## amorphous MoO3 with 4.1 OH/nm² (model of the native oxide on Mo), H2 adsorbed on a full inhibitor layer of aniline (bound by aniline + OH* → C6H6N* + H2O; 2.7 per nm²), supercell area of 1.46 nm²
transition-state theory on rev-vdW-DF2//r2SCAN+rVV10 results
remark: r2SCAN+rVV10 missed its lab check on layers' densities and losses; one patch of a glass that a learned potential made
base-10 logarithm of the rate constant for desorption of the intact molecule in s⁻¹ at 150 °C: 12.4
base-10 logarithm of the rate constant for desorption of the intact molecule in s⁻¹ at 250 °C: 12.4
base-10 logarithm of the rate constant for desorption of the intact molecule in s⁻¹ at 350 °C: 12.3
base-10 logarithm of the rate constant for desorption of the intact molecule in s⁻¹ at 450 °C: 12.2

## β-Si3N4(0001) with 6.0 OH and 6.0 NH per nm², carrying the product of O-H* + Mo(PhEt)2 → O-Mo(PhEt)(PhEt·H)*, reaction Mo(PhEt)(PhEt·H)* + H2 → MoH(PhEt)(PhEt·H)* + H* (with that H on an atom that held the fragment), supercell area of 1.50 nm²
r2SCAN+rVV10 results
remark: the reference surface relaxed to a lower form; the slab has a lower form; the surface rearranged as it relaxed
transition-state Bader charge of the reacting O atom: -1.57 e
transition-state Bader charge of the reacting Mo atom: 1.33 e

## a-HfO2 surface covered with fluorine at 6.7 atoms/nm², reaction F* + Hf(MeCp)2Me(OMe) → OMe* + Hf(MeCp)2MeF (Hf(MeCp)2Me(OMe) = methoxo(methyl)bis(methylcyclopentadienyl)hafnium), supercell area of 1.19 nm²
rev-vdW-DF2//r2SCAN+rVV10 results
remark: not checked against measurements; one patch of a glass that a learned potential made; the slab has a lower form
reaction energy from the separated reactants to the adsorbed products: -1.05 eV
ΔE_rxn (separated reactants → separated products): -0.20 eV
desorption energy of the gaseous by-product: 0.85 eV

## clean W(110) surface, reaction [C4H9S]* + Ru(EtCp)2 → EtCp* + [C4H9S]Ru(EtCp) (Ru(EtCp)2 = bis(ethylcyclopentadienyl)ruthenium) at a full inhibitor layer of butanethiol (bound by BuSH → C4H9S* + ½ H2; 6.1 per nm²), lateral cell area 1.48 nm², under 10 Pa of gas
transition-state theory on rev-vdW-DF2//r2SCAN+rVV10 results
remark: not checked against measurements; an inhibitor lifts off the surface, over an unknown barrier; from a constrained structure, not a true saddle; its electronic state is in doubt; the final products' energy is unknown; with estimated vibrations
log10 of the site-normalised net rate (s⁻¹) at 150 °C, parallel reactions not considered: -94.3
log10 of the site-normalised net rate (s⁻¹) at 250 °C, parallel reactions not considered: -76.6
log10 of the site-normalised net rate (s⁻¹) at 350 °C, parallel reactions not considered: -64.6

## bare (100) face of TiN, reaction [C8H17O3P]H* + MoCl5 → [C8H17O3P]MoCl4* + HCl at a full inhibitor layer of octylphosphonic acid (bound by OctPO3H2 → PC8H18O3* + ½ H2; 5.0 per nm²), less one molecule per cell,, supercell area of 1.78 nm²
rev-vdW-DF2//r2SCAN+rVV10 results
remark: not checked against measurements; an unconfirmed saddle; the adsorbed precursor is ionized, so this holds only at about one per cell
ΔE‡ (from the adsorbed state): 1.79 eV

## bare Cu(110), reaction [C6H6N]* + HfCl4 → Cl* + [C6H6N]HfCl3* at a full inhibitor layer of aniline (bound by aniline → C6H6N* + ½ H2; 3.7 per nm²), 1.08 nm² cell
rev-vdW-DF2//r2SCAN+rVV10 results
remark: not checked against measurements; the top may be a constrained point on the way into the layer
transition-state energy referenced to the reactants at infinite separation: 0.28 eV
ΔE‡ (from the adsorbed state): 0.76 eV

## amorphous Al2O3 with 7.2 OH per 100 Å² of surface, reaction [C6H6N]* + InMe3 → Me* + [C6H6N]InMe2 (InMe3 = trimethylindium) at a full inhibitor layer of aniline (bound by aniline + OH* → C6H6N* + H2O; 4.5 per nm²), lateral cell area 1.11 nm², under 10 Pa of gas
transition-state theory on rev-vdW-DF2//r2SCAN+rVV10 results
remark: not checked against measurements; one patch of a glass that a learned potential made; the slab has a lower form; with estimated vibrations
log10 of the surface reaction rate constant relative to the adsorbed state, k in s⁻¹, T = 250 °C: -12.0

## bare Mo(110), Mo(CO)6 adsorbed on a full inhibitor layer of hexanethiol (bound by HexSH → C6H13S* + ½ H2; 5.9 per nm²), 1.54 nm² cell
transition-state theory on optB88-vdW//r2SCAN+rVV10 results
remark: not checked against measurements; with estimated vibrations
base-10 logarithm of the rate constant for desorption of the intact molecule in s⁻¹ at 150 °C: 12.0
base-10 logarithm of the rate constant for desorption of the intact molecule in s⁻¹ at 250 °C: 12.8

## clean Ru(0001) surface, bis(ethylcyclopentadienyl)ruthenium adsorbed on a full inhibitor layer of (dimethylamino)dimethyl(octyl)silane (bound by SiMe2(nOct)(NMe2) → SiC12H28N* + ½ H2; 1.9 per nm²), supercell area of 1.57 nm²
transition-state theory on optB88-vdW//r2SCAN+rVV10 results
remark: not checked against measurements; the inhibitors move aside, over an unknown barrier; with estimated vibrations
molecular desorption activation energy from the local Arrhenius slope at 250 °C: 1.35 eV
base-10 logarithm of the rate constant for desorption of the intact molecule in s⁻¹ at 150 °C: 2.1
base-10 logarithm of the rate constant for desorption of the intact molecule in s⁻¹ at 250 °C: 5.2
base-10 logarithm of the rate constant for desorption of the intact molecule in s⁻¹ at 350 °C: 7.3

## NiSi(010) (bare, space group Pnma, shortest axis b), reaction RuCp2 → Ru(C5H5)* + C5H5* (RuCp2 = bis(cyclopentadienyl)ruthenium), lateral cell area 1.13 nm², under 10 Pa of gas
transition-state theory on rev-vdW-DF2//r2SCAN+rVV10 results
remark: this method missed its lab check on sticking probabilities; a higher saddle may lie on the way; a structure isn't fully relaxed; crowded by its periodic images; the adsorbed molecule has a nearly broken bond; the path was followed in a higher electronic state; the slab has a lower form
log10 of the site-normalised net rate (s⁻¹) at 150 °C, parallel reactions not considered: -3.6
log10 of the site-normalised net rate (s⁻¹) at 250 °C, parallel reactions not considered: -0.6
log10 of the site-normalised net rate (s⁻¹) at 350 °C, parallel reactions not considered: 1.5
log10 of the site-normalised net rate (s⁻¹) at 450 °C, parallel reactions not considered: 2.6

## wurtzite CoO(0001) with 5.7 bridging OH per nm² (a model of cobalt's native oxide), reaction C4H12NOSi* + H* → C4H13NOSi at a full inhibitor layer of bis(dimethylamino)dimethylsilane (bound by SiMe2(NMe2)2 + H* → SiC4H12N* + C2H7N; 2.8 per nm²), 1.40 nm² cell
transition-state theory on r2SCAN+rVV10 results
remark: this method missed its lab check on layers' densities and losses
Arrhenius activation energy of the gaseous product's desorption step, 250 °C: 1.06 eV
log10(ν_des / s⁻¹) of the gaseous product at 250 °C: 19.3
log10[k_des(product) (s⁻¹)] at 250 °C: 9.1

## hydroxylated monoclinic ZrO2(-111), with 4.5 bridging OH per nm², carrying the product of O-H* + Mo(NtBu)2(NMe2)2 → O-Mo(NtBu)2(NMe2)* + HNMe2, reaction Mo(NtBu)2(NMe2)* + H2 → MoH(NtBu)(NHtBu)(NMe2)*, supercell area of 1.33 nm²
optB88-vdW//r2SCAN+rVV10 results
remark: not checked against measurements
ΔE‡ (from the adsorbed state): 1.79 eV
transition-state energy referenced to the reactants at infinite separation: 1.67 eV
reaction energy from the separated reactants to the adsorbed products: 0.33 eV

## non-crystalline RuO2 skin on Ru(0001) carrying 3.8 OH groups per nm² (native oxide of ruthenium, modelled), reaction O-H* + HfCp2Cl2 → O-Hf(C5H5)2Cl* + HCl (HfCp2Cl2 = dichlorobis(cyclopentadienyl)hafnium), supercell area of 1.57 nm²
r2SCAN+rVV10 results
remark: not checked against measurements; one patch of a glass that a learned potential made
reaction energy from the separated reactants to the adsorbed products: -1.03 eV
ΔE_rxn (separated reactants → separated products): -0.49 eV
desorption energy of the gaseous by-product: 0.54 eV

## Si0.5Ge0.5(100)-(2×1) slab with one H adsorbed on each atom of the surface dimers, MoCl5 adsorbed, supercell area of 1.22 nm²
r2SCAN+rVV10 results
remark: not checked against measurements; one random arrangement of the alloy
energy of molecular adsorption, with negative values meaning bound: -0.83 eV

## clean CoSi2(111) surface with Si-Co-Si trilayer termination, reaction MoCl5 → MoCl4* + Cl* at a full inhibitor layer of aniline (bound by aniline → C6H6N* + H*; 3.6 per nm²), lateral cell area 1.10 nm², under 10 Pa of gas
transition-state theory on optB88-vdW//r2SCAN+rVV10 results
remark: not checked against measurements; an unconfirmed saddle; the adsorbed precursor is ionized, so this holds only at about one per cell; with estimated vibrations
Arrhenius activation energy of the reaction from the adsorbed state at 400 °C: 0.66 eV
log10 of the surface reaction rate constant relative to the adsorbed state, k in s⁻¹, T = 400 °C: 6.3
log10(r_fwd / s⁻¹) per site at 400 °C, reverse reaction neglected: 1.7

## amorphous SiO2 with 4.1 OH per 100 Å² of surface, reaction OH* + Si(OH)(OtBu)3 → C12H27O4Si* + H2O (Si(OH)(OtBu)3 = tris(tert-butoxy)(hydroxy)silane) at a full inhibitor layer of (dimethylamino)trimethylsilane (bound by SiMe3(NMe2) + H* → SiC3H9* + C2H7N; 2.8 per nm²), less one molecule per cell,, lateral cell area 1.45 nm², under 10 Pa of gas
transition-state theory on HSE06-D3(BJ)//r2SCAN+rVV10 results
remark: not checked against measurements; one patch of a glass that a learned potential made; the slab has a lower form; with estimated vibrations
Arrhenius activation energy of the reaction from the adsorbed state at 250 °C: 1.56 eV
log10 of the surface reaction rate constant relative to the adsorbed state, k in s⁻¹, T = 250 °C: -2.6
common logarithm of the rate coefficient for the reverse process (per second) at 250 °C: 7.7
Arrhenius activation energy of the gaseous product's desorption step, 250 °C: 0.13 eV
log10[k_des(product) (s⁻¹)] at 250 °C: 10.8
log10 of the reaction probability per impingement at T = 250 °C: -13.7